When an isolated pair of neutral W and Pt atoms (lowest electronic state found, relative to the separate atoms) is calculated with scalar-relativistic PBE0 (remark: not checked against measurements), the E_int at R = 1 Å is 296.7 eV.
When an isolated neutral S–Bi atom pair (lowest electronic state found, relative to the separate atoms) is calculated with scalar-relativistic ωB97M-V (remark: not checked against measurements), the E_int at R = 0.7 Å is 661.8 eV, the E_int at R = 0.8 Å is 404.2 eV and the E_int at R = 0.9 Å is 254.1 eV.
When an isolated neutral Ti–Tl atom pair (lowest electronic state found, relative to the separate atoms) is calculated with scalar-relativistic LDA (remark: not checked against measurements; lacks spin-orbit coupling, which matters here), the E_int at R = 1 Å is 176.9 eV, the E_int at R = 1.1 Å is 115.8 eV, the E_int at R = 1.2 Å is 76.92 eV, the E_int at R = 1.3 Å is 51.19 eV, the E_int at R = 1.4 Å is 34.09 eV and the E_int at R = 1.5 Å is 22.62 eV.
When an isolated neutral F–S atom pair (lowest electronic state found, relative to the separate atoms) is calculated with scalar-relativistic r2SCAN (remark: not checked against measurements), the E_int at R = 0.35 Å is 952.1 eV, the E_int at R = 0.4 Å is 683.4 eV, the E_int at R = 0.45 Å is 509.5 eV, the E_int at R = 0.5 Å is 392.3 eV, the E_int at R = 0.6 Å is 237.7 eV and the E_int at R = 0.7 Å is 132.4 eV.
When an isolated neutral Cl–As atom pair (lowest electronic state found, relative to the separate atoms) is calculated with scalar-relativistic MP2 (remark: not checked against measurements), the E_int at R = 0.4 Å is 2026.0 eV, the E_int at R = 0.45 Å is 1496.8 eV, the E_int at R = 0.5 Å is 1110.2 eV, the E_int at R = 0.6 Å is 605.3 eV, the E_int at R = 0.7 Å is 354.2 eV and the E_int at R = 0.8 Å is 222.3 eV.
We ran scalar-relativistic CCSD(T) on an isolated neutral Co–Y atom pair (lowest electronic state found, relative to the separate atoms) (remark: not checked against measurements) and found that its E_int at R = 0.35 Å is 4660.6 eV, its E_int at R = 0.4 Å is 3240.0 eV, its E_int at R = 0.45 Å is 2325.8 eV, its E_int at R = 0.5 Å is 1695.5 eV, its E_int at R = 0.6 Å is 953.4 eV and its E_int at R = 0.7 Å is 532.4 eV.
When an isolated neutral Sc–Mn atom pair (lowest electronic state found, relative to the separate atoms) is calculated with scalar-relativistic PBE0 (remark: not checked against measurements), the E_int at R = 0.5 Å is 996.2 eV, the E_int at R = 0.6 Å is 528.8 eV, the E_int at R = 0.7 Å is 283.7 eV, the E_int at R = 0.8 Å is 159.8 eV, the E_int at R = 0.9 Å is 93.53 eV and the E_int at R = 1 Å is 56.06 eV.
When an isolated neutral Cd–Ba atom pair (lowest electronic state found, relative to the separate atoms) is calculated with scalar-relativistic r2SCAN (remark: not checked against measurements), the E_int at R = 0.35 Å is 9647.5 eV, the E_int at R = 0.4 Å is 6740.1 eV, the E_int at R = 0.45 Å is 4859.9 eV, the E_int at R = 0.5 Å is 3583.8 eV, the E_int at R = 0.6 Å is 2002.9 eV and the E_int at R = 0.7 Å is 1175.4 eV.
We ran scalar-relativistic CCSD(T) on an isolated neutral As–Hf atom pair (lowest electronic state found, relative to the separate atoms) (remark: not checked against measurements; lacks spin-orbit coupling, which matters here) and found that its E_int at R = 1.8 Å is 2.267 eV and its E_int at R = 2 Å is -1.818 eV.
When an isolated neutral Mg–Nb atom pair (lowest electronic state found, relative to the separate atoms) is calculated with scalar-relativistic Hartree-Fock (remark: not checked against measurements), the E_int at R = 0.2 Å is 9247.7 eV, the E_int at R = 0.25 Å is 5715.0 eV, the E_int at R = 0.3 Å is 3723.0 eV, the E_int at R = 0.35 Å is 2554.1 eV, the E_int at R = 0.4 Å is 1832.6 eV and the E_int at R = 0.45 Å is 1353.8 eV.
We ran scalar-relativistic ωB97M-V on a free pair of neutral zinc atoms (lowest electronic state found, relative to the separate atoms) (remark: not checked against measurements) and found that its E_int at R = 0.6 Å is 775.1 eV, its E_int at R = 0.7 Å is 456.4 eV, its E_int at R = 0.8 Å is 272.6 eV, its E_int at R = 0.9 Å is 167.9 eV, its E_int at R = 1 Å is 103.2 eV and its E_int at R = 1.1 Å is 63.83 eV.
When an isolated neutral Ne–Sb atom pair (lowest electronic state found, relative to the separate atoms) is calculated with scalar-relativistic MP2 (remark: not checked against measurements), the E_int at R = 1.8 Å is 4.304 eV, the E_int at R = 2 Å is 2.574 eV, the E_int at R = 2.2 Å is 1.444 eV, the E_int at R = 2.4 Å is 0.799 eV, the E_int at R = 2.6 Å is 0.434 eV and the E_int at R = 2.8 Å is 0.230 eV.
We ran scalar-relativistic Hartree-Fock on a free pair of neutral magnesium atoms (lowest electronic state found, relative to the separate atoms) (remark: not checked against measurements) and found that its E_int at R = 2.4 Å is 1.444 eV, its E_int at R = 2.6 Å is 0.870 eV, its E_int at R = 2.8 Å is 0.537 eV, its E_int at R = 3 Å is 0.348 eV and its E_int at R = 3.25 Å is 0.219 eV.
When an isolated pair of neutral N and Cr atoms (lowest electronic state found, relative to the separate atoms) is calculated with scalar-relativistic MP2 (remark: not checked against measurements), the E_int at R = 0.8 Å is 56.95 eV, the E_int at R = 0.9 Å is 29.83 eV, the E_int at R = 1 Å is 14.80 eV, the E_int at R = 1.1 Å is 6.017 eV, the E_int at R = 1.2 Å is 0.736 eV and the E_int at R = 1.3 Å is -2.053 eV.
We ran scalar-relativistic Hartree-Fock on an isolated neutral Mo–Sb atom pair (lowest electronic state found, relative to the separate atoms) (remark: not checked against measurements) and found that its E_int at R = 0.8 Å is 616.2 eV, its E_int at R = 0.9 Å is 386.4 eV, its E_int at R = 1 Å is 253.7 eV, its E_int at R = 1.1 Å is 171.3 eV, its E_int at R = 1.2 Å is 117.2 eV and its E_int at R = 1.3 Å is 81.05 eV.
We ran scalar-relativistic CCSD(T) on an isolated neutral Rb–Cd atom pair (lowest electronic state found, relative to the separate atoms) (remark: not checked against measurements) and found that its E_int at R = 1.5 Å is 30.51 eV, its E_int at R = 1.6 Å is 21.80 eV, its E_int at R = 1.8 Å is 11.67 eV, its E_int at R = 2 Å is 6.658 eV, its E_int at R = 2.2 Å is 3.956 eV and its E_int at R = 2.4 Å is 2.356 eV.